crystal, system, functional, remark, result
the reaction HCOOH* → COOH* + H* on Mo(110) precovered with 1.1 PhMe per nm², 1.75 nm² cell, harmonic transition-state theory on rev-vdW-DF2, "this method missed its lab check on clean surfaces' barriers; the barrier may be too high, as the path starts above the reactants' lowest state", "log10 of the forward rate constant in s⁻¹ (200 °C) 10.9; log10 of the forward rate constant in s⁻¹ (300 °C) 11.4; log10 of the forward rate constant in s⁻¹ (400 °C) 11.7; log10 of the backward rate constant in s⁻¹ (300 °C, per site at unit coverages) 5.3"
the reaction CH3OH* → CH2OH* + H* on Ru(0001) precovered with 2.9 tmm per nm², "1.02 nm² cell, tmm: trimethylenemethane", harmonic transition-state theory on r2SCAN+rVV10//rev-vdW-DF2, the same calculation in rev-vdW-DF2 missed its lab check on clean surfaces' barriers, "log10 of the forward rate constant in s⁻¹ (200 °C) 5.5; log10 of the forward rate constant in s⁻¹ (300 °C) 6.3; log10 of the forward rate constant in s⁻¹ (400 °C) 6.9; log10 of the backward rate constant in s⁻¹ (300 °C, per site at unit coverages) 7.7; log10 of the reaction probability per collision from the gas (300 °C, if the layer doesn't block it) -6.1"
the reaction Hf(MeCp)2N* + H* → Hf(MeCp)N* + MeCpH* on Hf/N-terminated HfN(100), MeCpH: 1-methylcyclopentadiene, harmonic transition-state theory on rev-vdW-DF2, "this method missed its lab check on barriers; an adsorbate's ring lies on the surface, and has nearly left its metal; the saddle is only one stage's, and another may be higher; the barrier may be far too high, as the path may not begin at the reactant's lowest pose; DFT didn't follow the whole path", "log10 of the forward rate constant in s⁻¹ (200 °C, per site at unit coverages) -7.4; log10 of the forward rate constant in s⁻¹ (300 °C, per site at unit coverages) -3.9; log10 of the forward rate constant in s⁻¹ (400 °C, per site at unit coverages) -1.4"
the reaction HCOOH* → COOH* + H* on Ir(211) precovered with 12.8 F per nm², 1.09 nm² cell, harmonic transition-state theory on rev-vdW-DF2, "this method missed its lab check on clean surfaces' barriers; the layer rearranges into a higher form than its reference, and a lower one may exist", "log10 of the forward rate constant in s⁻¹ (200 °C) -0.6; log10 of the forward rate constant in s⁻¹ (300 °C) 1.7; log10 of the forward rate constant in s⁻¹ (400 °C) 3.3; log10 of the backward rate constant in s⁻¹ (300 °C, per site at unit coverages) 1.1"
bond-breaking step that turns adsorbed CH3CHNHCH3 into adsorbed CH3CNHCH3 plus hydrogen adatom on Co/Si-terminated CoSi2(110), -, harmonic transition-state theory on optB88-vdW//rev-vdW-DF2, the same calculation in rev-vdW-DF2 missed its lab check on barriers, "log10 of the forward rate constant in s⁻¹ (200 °C) 0.7; log10 of the forward rate constant in s⁻¹ (300 °C) 2.8; log10 of the forward rate constant in s⁻¹ (400 °C) 4.3; log10 of the backward rate constant in s⁻¹ (300 °C, per site at unit coverages) 7.7"
"scission of a ring bond in cyclo[CCHCHCHCHCH]*, yielding CHCHCHCHCCH*, on W(110)", -, harmonic transition-state theory on optB88-vdW//rev-vdW-DF2, the same calculation in rev-vdW-DF2 missed its lab check on barriers, log10 of the forward rate constant in s⁻¹ (200 °C) 5.5; log10 of the forward rate constant in s⁻¹ (300 °C) 6.8; log10 of the forward rate constant in s⁻¹ (400 °C) 7.7; log10 of the backward rate constant in s⁻¹ (300 °C) -4.2
surface reaction Al(CH3)2F_ads → Al(CH3)F_ads + CH3_ads at the Al/Ru-terminated (110) surface of RuAl, -, harmonic transition-state theory on r2SCAN+rVV10//rev-vdW-DF2, the same calculation in rev-vdW-DF2 missed its lab check on barriers; the slab's lower magnetic state isn't used, "log10 of the forward rate constant in s⁻¹ (200 °C) 12.3; log10 of the forward rate constant in s⁻¹ (300 °C) 12.3; log10 of the forward rate constant in s⁻¹ (400 °C) 12.3; log10 of the backward rate constant in s⁻¹ (300 °C, per site at unit coverages) 9.7; log10 of the reaction probability per collision from the gas (300 °C) 0.0"
Ni(CH2CHCH2)2* → Ni(CH2CHCH2)(CH2CCH2)* + H* on the Ni-terminated (100) surface of δ-Ni2Si (b < a < c setting) with 2.9 CH2CHCH2/nm² preadsorbed, lateral cell area: 1.05 nm², harmonic transition-state theory on optB88-vdW//rev-vdW-DF2, "the same calculation in rev-vdW-DF2 missed its lab check on clean surfaces' barriers; the layer rearranges into a higher form than its reference, and a lower one may exist; may be too fast, as any rise to the separated fragments isn't counted", "log10 of the forward rate constant in s⁻¹ (200 °C) -0.7; log10 of the forward rate constant in s⁻¹ (300 °C) 1.6; log10 of the forward rate constant in s⁻¹ (400 °C) 3.2; log10 of the reaction probability per collision from the gas (300 °C, if the layer doesn't block it) -8.7"
elementary step CHOH* → COH* + H* on D0₂₃-type ZrAl3(110) with Al termination, -, harmonic transition-state theory on RPBE//rev-vdW-DF2, -, "log10 of the forward rate constant in s⁻¹ (200 °C) 0.6; log10 of the forward rate constant in s⁻¹ (300 °C) 2.7; log10 of the forward rate constant in s⁻¹ (400 °C) 4.2; log10 of the backward rate constant in s⁻¹ (300 °C, per site at unit coverages) 9.0"
"C2H4(ads) → CH2CH(ads) + H(ads) on HfSi(210) (Si termination, b < c < a setting)", -, harmonic transition-state theory on optB88-vdW//rev-vdW-DF2, the same calculation in rev-vdW-DF2 missed its lab check on barriers, "log10 of the forward rate constant in s⁻¹ (200 °C) 5.0; log10 of the forward rate constant in s⁻¹ (300 °C) 6.1; log10 of the forward rate constant in s⁻¹ (400 °C) 7.0; log10 of the backward rate constant in s⁻¹ (300 °C, per site at unit coverages) 5.9; log10 of the reaction probability per collision from the gas (300 °C) -2.2"
the reaction NH2* + O* → NH* + OH* on Si/Ti-terminated Ti5Si3(0001), -, harmonic transition-state theory on rev-vdW-DF2, this method missed its lab check on barriers; the program warned about an electronic state; an adsorbed atom has sunk below the surface; a much lower path may exist, "log10 of the forward rate constant in s⁻¹ (200 °C, per site at unit coverages) -14.7; log10 of the forward rate constant in s⁻¹ (300 °C, per site at unit coverages) -9.9; log10 of the forward rate constant in s⁻¹ (400 °C, per site at unit coverages) -6.6"
reaction Al(C2H5)3* → Al(C2H5)2* + C2H5* on Al/Ni-terminated NiAl(110) precovered with 1.2 iPr-amd per nm², "1.64 nm² cell, iPr-amd: N,N'-diisopropylacetamidinate", harmonic transition-state theory on optB88-vdW//rev-vdW-DF2, "the same calculation in rev-vdW-DF2 missed its lab check on clean surfaces' barriers; the layer rearranges into a higher form than its reference, and a lower one may exist; an earlier saddle may be higher; may be too fast, as any rise to the separated fragments isn't counted", log10 of the forward rate constant in s⁻¹ (200 °C) 7.6; log10 of the forward rate constant in s⁻¹ (300 °C) 8.5; log10 of the forward rate constant in s⁻¹ (400 °C) 9.1